ωB97M-V/SMD//B3LYP-D4 with no outer waters predicts that the dication [Hf(C2H5O2)(OH)(H2O)6]²⁺ in water (dodecahedral, singlet, ligand bound by 1 alcohol O, protonated at alcohol O; ligand, in any protonation state: ethylene glycol) has a Wiberg bond order from Hf to the ligand's alcohol O of 0.90, a Wiberg bond order from Hf to hydroxide of 0.82, a lowest Wiberg bond order from Hf to water of 0.26 and a highest Wiberg bond order from Hf to water of 0.34.